With r2SCAN, we obtain for RaPtCm$_{2}$O$_{5}$ in P4/mbm an energy separation to the next valence band of the same spin of 0.00 eV. With r2SCAN, we obtain for FeCa$_{3}$N$_{3}$ in Cmcm an energy separation to the next valence band of the same spin of 0.05 eV. Calculations on Na2Pb3NpS6 in C2/m with r2SCAN+rVV10 yield an energy separation to the next valence band of the same spin of 0.00 eV. Calculations on TcK$_{2}$I$_{4}$Cl$_{2}$ in C2/m with r2SCAN+rVV10 yield an energy separation to the next valence band of the same spin of 0.31 eV. With r2SCAN+U, we obtain for Cs2MnZr3O8 in R3m an energy separation to the next valence band of the same spin of 0.05 eV. With r2SCAN+U, we obtain for CrInMnO$_{4}$ in Imma an energy separation to the next valence band of the same spin of 0.04 eV. With r2SCAN+rVV10, we obtain for Na4Ac3PuS8 in R-3m an energy separation to the next valence band of the same spin of 0.10 eV and an absolute energy difference between the majority- and minority-spin VBMs of 1.40 eV. With r2SCAN+U, we obtain for BiNiRhO6 in P42nm an energy separation to the next valence band of the same spin of 0.00 eV. Calculations on MnTlAsI$_{6}$ in P312 with r2SCAN+U+rVV10 yield an energy separation to the next valence band of the same spin of 0.18 eV. With r2SCAN, we obtain for Fe$_{2}$Sr$_{2}$As$_{2}$N in C2/m an energy separation to the next valence band of the same spin of 0.00 eV. With r2SCAN+rVV10, we obtain for CrCsP$_{2}$Se$_{2}$S$_{5}$ in C2 an energy separation to the next valence band of the same spin of 0.17 eV. Calculations on MnNbO4 in P2/c with r2SCAN+U yield an energy separation to the next valence band of the same spin of 0.59 eV. With r2SCAN+rVV10, we obtain for AgK$_{4}$Cl$_{6}$ in P4/mnc an energy separation to the next valence band of the same spin of 0.17 eV. Calculations on VNbO$_{4}$ in C2/c with r2SCAN+U yield an energy separation to the next valence band of the same spin of 0.10 eV. With r2SCAN, we obtain for Y$_{3}$Ca$_{2}$Si$_{3}$O$_{13}$ in P6$_{3}$/m an energy separation to the next valence band of the same spin of 0.00 eV and an absolute energy difference between the majority- and minority-spin VBMs of 0.06 eV. Calculations on Ti2I3Br3 in P-62m, No. 189 with r2SCAN+U+rVV10 yield an energy separation to the next valence band of the same spin of 0.00 eV. With r2SCAN, we obtain for K2AmTe3O12 in R-3m an energy separation to the next valence band of the same spin of 0.00 eV. With r2SCAN+U+rVV10, we obtain for β-CrTl$_{4}$I$_{6}$ an energy separation to the next valence band of the same spin of 0.00 eV. Calculations on Np$_{2}$HgBr$_{6}$ in P$\bar{3}$1m with r2SCAN+rVV10 yield an energy separation to the next valence band of the same spin of 0.00 eV. Calculations on Rb3TiSe3 in C2/m with r2SCAN+rVV10 yield an energy separation to the next valence band of the same spin of 1.93 eV. With r2SCAN, we obtain for EuO2 in C2/m an energy separation to the next valence band of the same spin of 0.01 eV. With r2SCAN+rVV10, we obtain for Cu$_{2}$Rb$_{3}$Cl$_{7}$ in Ccce an energy separation to the next valence band of the same spin of 0.63 eV. With r2SCAN, we obtain for RuAlBiO$_{6}$ in P4$_{2}$nm an energy separation to the next valence band of the same spin of 0.09 eV. With r2SCAN, we obtain for Np$_{2}$BiRb$_{3}$O$_{9}$ in P$\bar{3}$m1 an energy separation to the next valence band of the same spin of 0.13 eV.